At the PBEsol on HSE06 geometries level, a defect pair of substitutional phosphorus on the carbon site and substitutional scandium on the silicon site in 4H-SiC (4H polytype, charge +1, spin 1/2, on the quasi-cubic site of C and the quasi-cubic site of Si, about Cs symmetry, nucleus: Sc with 4 C at 2.07 to 2.37 Å and 1 P at 2.43 Å, part of the defect, 2.14 Å from the atom with the most spin) (remark: not checked against measurements) shows an eQV_zz/h at the ⁴⁵Sc nucleus of 13.7 MHz.
At the r2SCAN on HSE06 geometries level, a defect pair of substitutional scandium on the hafnium site and substitutional silicon on the hafnium site in o-HfO2 in Pca21, #29 (charge 0, spin 1/2, about C1 symmetry, nucleus: Sc with 7 O at 2.03 to 2.57 Å, part of the defect, 2.57 Å from the atom with the most spin) (remark: not checked against measurements; a lower, rearranged state exists; the electron may be partly the host's own) shows an eQV_zz/h at the ⁴⁵Sc nucleus of -33.4 MHz.